Crystal & System & Method & Remark & Reaction energy for dissociation at 0 K [eV] \\
\hline
the gas-phase dissociation TaF3(NH2)⁺ → TaF3⁺ + NH2 & - & ωB97M-V//ωB97X-D3(BJ) & not checked against measurements & 5.15 \\
gas-phase fragmentation [SnOI]⁺ (rearranged structure) → [SnO]⁺ + I & - & ωB97M-V//ωB97X-D3(BJ) & not checked against measurements & 2.61 \\
removal of one neutral bromine atom from PtOBr2⁺ in vacuum to leave PtOBr⁺ & - & ωB97M-V//ωB97X-D3(BJ) & not checked against measurements & 2.22 \\
the gas-phase dissociation HONO⁺ → N(OH) + O⁺ & parent molecule: nitrous acid & ωB97M-V//ωB97X-D3(BJ) & not checked against measurements & 8.45 \\
gas-phase dissociation InH2(NHtBu)⁺ → InH(NHtBu) + H⁺ & - & ωB97M-V//ωB97X-D3(BJ) & not checked against measurements & 8.89 \\
gas-phase dissociation Te(OH)(OiPr)⁺ → Te(OH)⁺ + OiPr & - & ωB97M-V//ωB97X-D3(BJ) & not checked against measurements & 3.09 \\
breakup of the free negative ion CoOCl⁻ into CoCl⁻ and O fragments & - & ωB97M-V//ωB97X-D3(BJ) & not checked against measurements; unsure, as CCSD(T) disagrees & 5.44 \\
gas-phase dissociation ZnCl(acac)⁺ → ZnCl + acac⁺ (rearranged) & acac: acetylacetonato & ωB97M-V//ωB97X-D3(BJ) & not checked against measurements & 3.67 \\